{"compound": "amorphous InGaZnO4 of low density (5.24 g/cm³)", "system": "In atom (neighbours O at 2.05, 2.07, 2.17, 2.19, 2.34 and 2.42 Å; nearest metal Zn at 3.02 Å), defect-free, quenched sample 5", "method": "LAK ΔSCF on r2SCAN geometries", "remark": "not checked against measurements; a learned potential made the glass", "core-level In 3d binding-energy shift (relative to its element's mean in the defect-free film) [eV]": 0.19}